Mg0.3125Cd0.125Zn0.5625O/Cd0.25Zn0.75O on ZnO(0001) by HSE06 with spin–orbit coupling → band offset CBM(Cd₀.₂₅Zn₀.₇₅O) − CBM(Mg₀.₃₁₂₅Cd₀.₁₂₅Zn₀.₅₆₂₅O) -0.676 eV, calculated bandgap of Mg₀.₃₁₂₅Cd₀.₁₂₅Zn₀.₅₆₂₅O 2.692 eV, calculated bandgap of Cd₀.₂₅Zn₀.₇₅O 1.862 eV
BaTiO₃/PbTiO₃ heterostructure grown on PbTiO₃(001) by a dielectric-dependent hybrid with spin–orbit coupling (remark: this method failed a lab check: barrier for electrons) → band offset CBM(PbTiO₃) − CBM(BaTiO₃) 0.110 eV